Simulation summary

r²SCAN run on PdAsS (P2₁3) finished: phonon free energy at 50 K = 35 meV/atom, phonon free energy at 100 K = 32 meV/atom, phonon free energy at 200 K = 16 meV/atom, phonon free energy at 298 K = -10 meV/atom, phonon free energy at 600 K = -133 meV/atom, phonon free energy at 1000 K = -356 meV/atom
r2SCAN+rVV10 run on SmSI (R-3m) finished: phonon free energy at 50 K = 25 meV/atom, phonon free energy at 100 K = 19 meV/atom, phonon free energy at 200 K = -6 meV/atom, phonon free energy at 298 K = -43 meV/atom, phonon free energy at 600 K = -198 meV/atom, phonon free energy at 1000 K = -464 meV/atom
r2SCAN+rVV10 run on KSbSeS (P1̄) finished: phonon free energy at 50 K = 24 meV/atom, phonon free energy at 100 K = 18 meV/atom, phonon free energy at 200 K = -7 meV/atom, phonon free energy at 298 K = -44 meV/atom, phonon free energy at 600 K = -200 meV/atom, phonon free energy at 1000 K = -467 meV/atom
r2SCAN+rVV10 run on Ba₈Te₄Se₃S (R3̄m) finished: phonon free energy at 50 K = 16 meV/atom, phonon free energy at 100 K = 8 meV/atom, phonon free energy at 200 K = -23 meV/atom, phonon free energy at 298 K = -66 meV/atom, phonon free energy at 600 K = -243 meV/atom, phonon free energy at 1000 K = -537 meV/atom
r²SCAN run on GaNiSm₃S₇ (P6₃) finished: phonon free energy at 50 K = 36 meV/atom, phonon free energy at 100 K = 32 meV/atom, phonon free energy at 200 K = 15 meV/atom, phonon free energy at 298 K = -12 meV/atom, phonon free energy at 600 K = -138 meV/atom, phonon free energy at 1000 K = -364 meV/atom
r²SCAN run on YAlIrO6 (P-31c) finished: phonon free energy at 50 K = 74 meV/atom, phonon free energy at 100 K = 73 meV/atom, phonon free energy at 200 K = 65 meV/atom, phonon free energy at 298 K = 51 meV/atom, phonon free energy at 600 K = -26 meV/atom, phonon free energy at 1000 K = -183 meV/atom
r²SCAN run on orthorhombic perovskite HfCaO₃ finished: phonon free energy at 50 K = 60 meV/atom, phonon free energy at 100 K = 58 meV/atom, phonon free energy at 200 K = 48 meV/atom, phonon free energy at 298 K = 30 meV/atom, phonon free energy at 600 K = -62 meV/atom, phonon free energy at 1000 K = -241 meV/atom
r2SCAN+rVV10 run on Mo₂TeSeS₂ (P3m1) finished: phonon free energy at 50 K = 43 meV/atom, phonon free energy at 100 K = 41 meV/atom, phonon free energy at 200 K = 27 meV/atom, phonon free energy at 298 K = 4 meV/atom, phonon free energy at 600 K = -107 meV/atom, phonon free energy at 1000 K = -313 meV/atom
r2SCAN+U+rVV10 run on NiO₂ (R3̄m) finished: phonon free energy at 50 K = 89 meV/atom, phonon free energy at 100 K = 89 meV/atom, phonon free energy at 200 K = 84 meV/atom, phonon free energy at 298 K = 75 meV/atom, phonon free energy at 600 K = 15 meV/atom, phonon free energy at 1000 K = -117 meV/atom
r2SCAN+rVV10 run on CaSr₂Ba₃Te₆ (C2/m) finished: phonon free energy at 50 K = 16 meV/atom, phonon free energy at 100 K = 8 meV/atom, phonon free energy at 200 K = -23 meV/atom, phonon free energy at 298 K = -66 meV/atom, phonon free energy at 600 K = -242 meV/atom, phonon free energy at 1000 K = -536 meV/atom
r2SCAN+rVV10 run on TiS₃ (P2₁/m) finished: phonon free energy at 50 K = 48 meV/atom, phonon free energy at 100 K = 46 meV/atom, phonon free energy at 200 K = 34 meV/atom, phonon free energy at 298 K = 13 meV/atom, phonon free energy at 600 K = -92 meV/atom, phonon free energy at 1000 K = -288 meV/atom
r²SCAN run on AlLiB₂O₅ (C2/c) finished: phonon free energy at 50 K = 111 meV/atom, phonon free energy at 100 K = 110 meV/atom, phonon free energy at 200 K = 103 meV/atom, phonon free energy at 298 K = 92 meV/atom, phonon free energy at 600 K = 29 meV/atom, phonon free energy at 1000 K = -103 meV/atom
r²SCAN run on LaCdSbO (P4/nmm) finished: phonon free energy at 50 K = 28 meV/atom, phonon free energy at 100 K = 23 meV/atom, phonon free energy at 200 K = -1 meV/atom, phonon free energy at 298 K = -35 meV/atom, phonon free energy at 600 K = -182 meV/atom, phonon free energy at 1000 K = -437 meV/atom
r²SCAN run on CsPaF6 (R-3) finished: phonon free energy at 50 K = 37 meV/atom, phonon free energy at 100 K = 31 meV/atom, phonon free energy at 200 K = 8 meV/atom, phonon free energy at 298 K = -25 meV/atom, phonon free energy at 600 K = -167 meV/atom, phonon free energy at 1000 K = -414 meV/atom
r²SCAN run on GaVRu₂ (Fm3̄m) finished: phonon free energy at 50 K = 38 meV/atom, phonon free energy at 100 K = 36 meV/atom, phonon free energy at 200 K = 22 meV/atom, phonon free energy at 298 K = -2 meV/atom, phonon free energy at 600 K = -117 meV/atom, phonon free energy at 1000 K = -329 meV/atom
r²SCAN run on Na5Zr2F13 (C2/m) finished: phonon free energy at 50 K = 48 meV/atom, phonon free energy at 100 K = 45 meV/atom, phonon free energy at 200 K = 32 meV/atom, phonon free energy at 298 K = 10 meV/atom, phonon free energy at 600 K = -97 meV/atom, phonon free energy at 1000 K = -297 meV/atom
r2SCAN+rVV10 run on Sb₂Se₂S (R3̄m) finished: phonon free energy at 50 K = 21 meV/atom, phonon free energy at 100 K = 14 meV/atom, phonon free energy at 200 K = -13 meV/atom, phonon free energy at 298 K = -52 meV/atom, phonon free energy at 600 K = -214 meV/atom, phonon free energy at 1000 K = -490 meV/atom
r2SCAN+rVV10 run on tetragonal Pb₂CsCl₅ finished: phonon free energy at 50 K = 19 meV/atom, phonon free energy at 100 K = 11 meV/atom, phonon free energy at 200 K = -19 meV/atom, phonon free energy at 298 K = -60 meV/atom, phonon free energy at 600 K = -232 meV/atom, phonon free energy at 1000 K = -519 meV/atom
r²SCAN run on BiSc2IrO8 (Cmmm) finished: phonon free energy at 50 K = 67 meV/atom, phonon free energy at 100 K = 66 meV/atom, phonon free energy at 200 K = 58 meV/atom, phonon free energy at 298 K = 43 meV/atom, phonon free energy at 600 K = -40 meV/atom, phonon free energy at 1000 K = -205 meV/atom
r2SCAN+U run on LiVPO4 (Cmcm) finished: phonon free energy at 50 K = 89 meV/atom, phonon free energy at 100 K = 89 meV/atom, phonon free energy at 200 K = 83 meV/atom, phonon free energy at 298 K = 71 meV/atom, phonon free energy at 600 K = 3 meV/atom, phonon free energy at 1000 K = -139 meV/atom
r2SCAN+rVV10 run on In7S10 (R32) finished: phonon free energy at 50 K = 35 meV/atom, phonon free energy at 100 K = 30 meV/atom, phonon free energy at 200 K = 9 meV/atom, phonon free energy at 298 K = -21 meV/atom, phonon free energy at 600 K = -157 meV/atom, phonon free energy at 1000 K = -396 meV/atom
r²SCAN run on Co₅Ge (Cmmm) finished: phonon free energy at 50 K = 36 meV/atom, phonon free energy at 100 K = 33 meV/atom, phonon free energy at 200 K = 19 meV/atom, phonon free energy at 298 K = -7 meV/atom, phonon free energy at 600 K = -127 meV/atom, phonon free energy at 1000 K = -344 meV/atom
r²SCAN run on Ba4Ir3O10 (Cmce) finished: phonon free energy at 50 K = 53 meV/atom, phonon free energy at 100 K = 50 meV/atom, phonon free energy at 200 K = 35 meV/atom, phonon free energy at 298 K = 13 meV/atom, phonon free energy at 600 K = -96 meV/atom, phonon free energy at 1000 K = -296 meV/atom
r²SCAN run on TcCs₂F₆ (P3̄m1) finished: phonon free energy at 50 K = 42 meV/atom, phonon free energy at 100 K = 37 meV/atom, phonon free energy at 200 K = 16 meV/atom, phonon free energy at 298 K = -13 meV/atom, phonon free energy at 600 K = -144 meV/atom, phonon free energy at 1000 K = -376 meV/atom
r2SCAN+rVV10 run on AgYCaSe₃ (P2₁/m) finished: phonon free energy at 50 K = 24 meV/atom, phonon free energy at 100 K = 18 meV/atom, phonon free energy at 200 K = -6 meV/atom, phonon free energy at 298 K = -41 meV/atom, phonon free energy at 600 K = -193 meV/atom, phonon free energy at 1000 K = -454 meV/atom
r²SCAN run on SrAg2V4O12 (P4/nbm) finished: phonon free energy at 50 K = 68 meV/atom, phonon free energy at 100 K = 65 meV/atom, phonon free energy at 200 K = 52 meV/atom, phonon free energy at 298 K = 32 meV/atom, phonon free energy at 600 K = -66 meV/atom, phonon free energy at 1000 K = -250 meV/atom
r2SCAN+U run on La2ZnFeO6 (R-3) finished: phonon free energy at 50 K = 52 meV/atom, phonon free energy at 100 K = 49 meV/atom, phonon free energy at 200 K = 37 meV/atom, phonon free energy at 298 K = 16 meV/atom, phonon free energy at 600 K = -86 meV/atom, phonon free energy at 1000 K = -280 meV/atom
r²SCAN run on CaAl2Ge2O8 (P-3) finished: phonon free energy at 50 K = 81 meV/atom, phonon free energy at 100 K = 79 meV/atom, phonon free energy at 200 K = 72 meV/atom, phonon free energy at 298 K = 57 meV/atom, phonon free energy at 600 K = -21 meV/atom, phonon free energy at 1000 K = -176 meV/atom
r2SCAN+U run on U₃O₈ (Cmcm) finished: phonon free energy at 50 K = 54 meV/atom, phonon free energy at 100 K = 52 meV/atom, phonon free energy at 200 K = 40 meV/atom, phonon free energy at 298 K = 19 meV/atom, phonon free energy at 600 K = -84 meV/atom, phonon free energy at 1000 K = -276 meV/atom
r2SCAN+U run on NiKP₃O₉ (R3) finished: phonon free energy at 50 K = 94 meV/atom, phonon free energy at 100 K = 92 meV/atom, phonon free energy at 200 K = 84 meV/atom, phonon free energy at 298 K = 70 meV/atom, phonon free energy at 600 K = -5 meV/atom, phonon free energy at 1000 K = -155 meV/atom
r²SCAN run on NdP₅ (P2₁/m) finished: phonon free energy at 50 K = 49 meV/atom, phonon free energy at 100 K = 47 meV/atom, phonon free energy at 200 K = 34 meV/atom, phonon free energy at 298 K = 12 meV/atom, phonon free energy at 600 K = -95 meV/atom, phonon free energy at 1000 K = -294 meV/atom
r2SCAN+U run on Cr₈Fe₃MgO₁₆ (P4̄m2) finished: phonon free energy at 50 K = 75 meV/atom, phonon free energy at 100 K = 74 meV/atom, phonon free energy at 200 K = 68 meV/atom, phonon free energy at 298 K = 56 meV/atom, phonon free energy at 600 K = -17 meV/atom, phonon free energy at 1000 K = -167 meV/atom